Calculated properties

With HSE06, we obtain for CuAgGa$_{4}$As$_{2}$S$_{4}$ in C222, #21 a mean atomic volume of 21.2 Å³/atom.